Computed values

1. rhombohedral Y8BTe4S3 [R-3m, #166], neutral Te-site vacancy (site 1 of 2), 32-atom host supercell, chemical potentials taken from the elemental phases: r2SCAN E_f 3.9 eV
2. tetragonal Ca4GeSe5 [I4, #79]: PET-OMAD-S (machine-learned potential) elastic stiffness constant C44 21.39 GPa, ν (Hill average) 0.234, polycrystalline longitudinal elastic wave velocity v_l 4.595 km s⁻¹, transverse acoustic velocity v_T in polycrystalline form 2.709 km s⁻¹, elastic-constant Debye temperature T_D 306.5 K
3. monoclinic AuSb2S2 [P2_1/m, #11], 2D form, 1 ML: HISS (remark: doubtful: the k-mesh, or the interpolation on it, may be too coarse) DOS near E_F (about ±0.2 eV) 0.128 states/eV per atom
4. rhombohedral CoRh3La8 [R-3m, #166], Sr on the La site (next to 3 Rh), 1 out of 16: r2SCAN-L DOS near E_F (about ±0.4 eV) 0.948 states/eV per atom